Compound & Symmetry & System & Functional & Remark & Result \\
\hline
Ga3Al2InN3P3 & P31m & +3% biaxial strain in the (11-20) plane & PBEsol & - & volume 16 Å³/atom \\
WMo$_{3}$S$_{6}$Se$_{2}$ & Cm & - & GFN1-xTB (tight binding) & doubtful: it relaxed to a cell whose proportions differ from the given one's by over 8% & mean electron mass 0.89 m_e \\
Pb$_{2}$TiHfO$_{6}$ & P4/mmm & - & PBE & - & density 9.091 g/cm³; mean distance to the nearest neighbour 2.171 Å; lattice constant a 5.734 Å; lattice constant c 4.094 Å; mean distance from the Hf site to its 6 nearest neighbours 2.074 Å \\
B2 AuMg & - & - & PBEsol & - & bulk modulus 94 GPa \\